rhombohedral Ti3V2W(PO4)6 in #146 by r2SCAN+U → mean Bader basin volume (Ti) 7.3 Å³, mean Bader basin volume (V) 11.9 Å³, mean Bader basin volume (W) 13.2 Å³, mean Bader basin volume (P) 2.8 Å³, mean Bader basin volume (O) 15.3 Å³
tetragonal SrFeNiAs2 in #119 by r²SCAN → volume 19.0 Å³ per atom
orthorhombic NaZnFe2(PO4)3 in #19 by r2SCAN+U → electron density of states mass 14 m_e, effective density of conduction states at 300 K 1.4e+21 per cm³, distance to the next conduction band of its spin 0.00 eV, distance to the conduction bottom of the other spin 0.15 eV, hole mass 19 m_e, hole density of states mass 13 m_e
hexagonal TiTaGaN in #187 by r²SCAN → resistivity times mean free path along worst axis 33.8 ×10⁻¹⁶ Ω m²
monoclinic C10H6Br6HgN2 in #12 by r2SCAN+rVV10 → electron mass (at 19° from the normal to the ab plane) 2.5 m_e, electron mass (at 19° from a) 3.8 m_e, electron mass (along b) 4.9 m_e
rhombohedral Mg2MnPd4Sb in #166 by r²SCAN → volume 16.2 Å³ per atom
rhombohedral CaEuSe2 in #166 by r2SCAN+rVV10 → site moments (Eu) 6.83 μB, site moments (Se) -0.04 μB
monoclinic CaMg3Au in #11 by r²SCAN → nearest neighbours (Mg–Au) 2.74 Å, nearest neighbours (Ca–Au) 3.02 Å